Calculated properties

With HSEsol, we obtain for FeNiPt₂ (#123) (uniaxial strain ∥ [001]: -0.75%) a lowest zone-centre optic mode frequency (negative when imaginary) of 110.7 cm-1.
Calculations on Pb₃SeTe₃Zn (#8) with MACE-MPA-0 (machine-learned potential) yield a formation energy of -0.41 eV/atom.